Formula	Space group	System	Theory	Minimum vertical separation between the two lowest conduction bands near the CBM (HSE06 without SOC, up to 5 eV) [eV]
rhombohedral InSiAsS	R3m	carriers: electrons	HSE06	0.46
trigonal HgGa₂Si₆Se₂	P-3m1	carriers: electrons	HSE06	0.06